r2SCAN+D3(BJ) run on InSbS4 (No. 10), ε = -1.5% along [010], all other strain components zero (remark: without LO-TO splitting) finished: top optical phonon = 350 cm⁻¹